* Y2Ru2Ge2C (C2/m): DFT-r2SCAN R at λ = 450 nm 43 %, R at λ = 550 nm 45 %, R at λ = 633 nm 45 %, R at λ = 650 nm 45 %
* La3Ni7Al2 (R-3m): DFT-r2SCAN occupation n_5d per La atom 2.5, La 5d-band center vs. EF (occupied states) -2.58 eV, occupation n_4f per La atom 0.2, La 4f-band center vs. EF (occupied states) -1.77 eV, occupation n_3d per Ni atom 8.8, Ni 3d-band center vs. EF (occupied states) -1.95 eV
* TiRuO4 (Cmmm): DFT-r2SCAN unscreened plasma frequency 0.53 eV, r.m.s. Fermi speed 1.21 ×10⁵ m/s, ρλ 232 ×10⁻¹⁶ Ω m², smallest intraband plasma frequency 0.37 eV, max. plasma freq. 0.61 eV, product of resistivity and electron mean free path along the most favourable axis 173 ×10⁻¹⁶ Ω m²
* Li3Tl3PdO8 (R-3m): DFT-r2SCAN energy above hull (E_hull) 50 meV per atom, E_coh 3.65 eV atom⁻¹, density ρ 7.90 g/cc, formation enthalpy with spin-orbit coupling -1.111 eV atom⁻¹
* AuGaAl (P4/nmm): DFT-r2SCAN occupation n_3p per Al atom 2.1, Al 3p-band center vs. EF (occupied states) -4.07 eV
* SrBiO2(NO3) (Cm): DFT-r2SCAN compression modulus 48 GPa
* Mg2Au3Ga2 (C2/m): DFT-r2SCAN worst-axis ρ0λ 34.7 ×10⁻¹⁶ Ω m²
* K3BaCe2O6 (C2/m): DFT-HSE06 calculated Eg 0.61 eV
* Bi2MgIrO6 (P21/c): DFT-r2SCAN saturation magnetization 0.093 T, spin polarization at the Fermi level -98 %
* Nb3MoS6 (P6322): DFT-r2SCAN average partial charge on niobium by Bader partitioning 1.53 e, average partial charge on molybdenum by Bader partitioning 1.28 e, average partial charge on sulfur by Bader partitioning -0.98 e
* Bi2Cu(SeO3)4 (P21/c): r²SCAN+U minimum Se–O interatomic distance 1.69 angstrom, minimum Cu–O interatomic distance 1.92 angstrom, minimum Bi–O interatomic distance 2.27 angstrom
* RbAgZrSeS2 (P21/m): r²SCAN + spin-orbit coupling r2SCAN+SOC band gap 0.61 eV